Simulation summary

Formula	Space group	System	Theory	Result
Cu2Al3(11-20)	P-3m1, trigonal	film 4.1 angstroms in thickness	DFT-PBEsol	density of states within about 0.2 eV of the Fermi level 0.341 states/eV per atom
Pt3AuZn4	P4/mmm, tetragonal	-	DFT-r2SCAN	volume 14.5 Å³/atom
Na2Li2NpO5	Cm	-	DFT-r2SCAN	calculated band gap 1.94 eV
Sc4CuTe	P21/m, monoclinic	S substituting for Te, 1 of 4 replaced	PET-OMAD-S (machine-learned potential)	substitution energy -0.77 eV